r2SCAN meta-GGA run on fcc Cu Σ19(331)[1-10] STGB containing a solute Co atom, replacing copper 3.3 Å from the grain-boundary plane, one solute atom for every 1.11 nm² (remark: this method missed its lab check) finished: energy change on moving the solute from a substitutional site in bulk Cu to the segregation site = 0.00 eV